Simulation summary

| compound | space group | system | theory | result |
|---|---|---|---|---|
| ZnCu$_{3}$NiCo$_{3}$ | #187 | pressurized to 6 GPa | RPBE | magnetic moment 0.6 μB per atom |
| fluorite-type LuH$_{2}$ | - | under biaxial strain of +1.5% in the (110) plane | PET-OMAD-S (machine-learned potential) | energy relative to the unstrained structure 4.703 meV per atom; direction-averaged in-plane stress σ$_{ip}$ (positive for tension) 5.256 GPa |